Simulation summary

crystal & case & functional & remark & energy barrier measured from the adsorbed state [eV] & apparent activation energy (TS relative to the separated reactants) [eV] & reverse activation energy [eV] & overall reaction barrier, maximum energy rise from any state to a subsequent state [eV] \\
\hline
otherwise Br-covered Si(001)-2×1 & reaction SiH4(g) → SiH3* + H* (dissociative adsorption) at the two atoms of one dimer (bare Si and bare Si), 2.36 nm² cell & rev-vdW-DF2//r²SCAN+rVV10 & r2SCAN+rVV10 missed its lab check on barriers & 0.28 & -0.24 & 1.91 & 0.28 \\